N dangling bond (backed by two Si) with Se in place of the N near the interface of nitrided SiO2 on Si(001), at a depth of 2.0 Å in amorphous SiO2 from interface 2 by HISS (remark: one site in one model; not checked against measurements) => passivation reaction energy (negative if exothermic) exchanging atoms with trigonal Se and N2 molecules (Fermi level at mid-gap of Si) -0.10 eV